Within LDA on r²SCAN+rVV10 geometries, an unsupported (010) nanosheet comprising 6 cationic layers of orthorhombic Pca21-ZrO2 (polar axis along c, 1 HCl adsorbed on each surface per 27 Å² cell) (remark: not checked against measurements) is found to have a surface energy (mean of both faces, relative to the crystal and free HCl at 0 K) of 0.55 J/m2, an energy relative to the bulk monoclinic (P21/c) phase and free HCl at 0 K of 193.6 meV per cation, an energy of the crystal that it was cut from relative to the bulk monoclinic (P21/c) phase of 40.1 meV per cation and an energy change from the bare film (per HCl taken up, negative if favorable) of -2.308 eV.
an unsupported (100) nanosheet comprising 4 cationic layers of orthorhombic Pca21-Hf0.5Zr0.5O2 (polar axis along c, alternating Hf and Zr planes, clean surfaces) was studied in one-shot HSE06 on r²SCAN+rVV10 orbitals and geometries (remark: not checked against measurements; it may have no barrier to the lower form; only metastable), where its surface energy (mean of both faces) equals 1.41 J/m2 and its energy relative to the bulk monoclinic (P21/c) phase equals 627.4 meV per cation.
Within r²SCAN+rVV10, a free-standing (010) slab of monoclinic (P21/c) HfO2 with 6 cation layers (no adsorbates) (remark: not checked against measurements) is found to have a surface energy (mean of both faces) of 1.80 J/m2, an energy relative to the bulk monoclinic (P21/c) phase of 492.2 meV per cation and a magnitude of the difference between its faces' vacuum levels of 0.00 eV.
a substrate-free film of 12 cation layers cut parallel to (11-20) from a wurtzite-type AlN crystal (P63mc) (no adsorbates) was studied in LDA on r²SCAN+rVV10 geometries (remark: not checked against measurements), where its surface energy (mean of both faces) equals 2.58 J/m2, its energy relative to the bulk wurtzite (P63mc) phase equals 358.3 meV per cation and its magnitude of the difference between its faces' vacuum levels equals 0.00 eV.
Within one-shot HSE06 on r²SCAN+rVV10 orbitals and geometries, a freestanding (001)-oriented rutile TiO2 (P42/mnm) film 10 cation layers thick (2×2 supercell, 4 × (NH substituted for O) per 84 Å² cell on each surface) (remark: not checked against measurements) is found to have a surface energy (mean of both faces, relative to the crystal and free NH3 and H2O at 0 K) of 2.06 J/m2 and an energy change from the bare film (per O replaced by NH, taking up NH3 and giving off H2O, negative if favorable) of 0.980 eV.
Within r²SCAN+rVV10, a free-standing (11-20) film of 6 cation layers cut from α (corundum, R-3c) Al2O3 (indexed on a 4.8 × 4.8 × 13.0 Å cell, at -2% biaxial strain, bare) (remark: not checked against measurements) is found to have a surface energy (mean of both faces, relative to the equally strained crystal) of 2.52 J/m2, an energy relative to the bulk α (corundum, R-3c) phase without strain of 477.5 meV per cation, an energy of the equally strained crystal that it was cut from relative to the bulk α (corundum, R-3c) phase without strain of 30.4 meV per cation and a magnitude of the difference between its faces' vacuum levels of 0.00 eV.